First-principles data

## gas-phase reaction Lu(OMe)3 → LuH(OMe)2 + HCHO
transition-state theory on PBE0-D3(BJ) results
remark: not checked against measurements; the saddle lies below the separated products
log10 of the high-pressure-limit unimolecular rate constant k∞ in s⁻¹ at 200 °C: -10.1
log10 of the high-pressure-limit unimolecular rate constant k∞ in s⁻¹ at 300 °C: -5.0
log10 of the high-pressure-limit unimolecular rate constant k∞ in s⁻¹ at 400 °C: -1.5